Computed values

With r²SCAN+rVV10, we obtain for orthorhombic K2PdICl3 (Amm2, orthorhombic) a number of electrons in occupied 3p states per Cl atom of 5.6 and a centroid of the occupied Cl 3p PDOS (E_VBM = 0) of -3.04 eV. With DFT-r2SCAN, we obtain for hexagonal Y2IrAl3 (P63/mmc, hexagonal) a number of electrons in occupied 4d states per Y atom of 2.1, a centre of gravity of the occupied Y 4d states with respect to the Fermi energy of -2.39 eV, a number of electrons in occupied 5d states per Ir atom of 8.0, a centre of gravity of the occupied Ir 5d states with respect to the Fermi energy of -3.09 eV, a number of electrons in occupied 3p states per Al atom of 2.3 and a centre of gravity of the occupied Al 3p states with respect to the Fermi energy of -3.25 eV.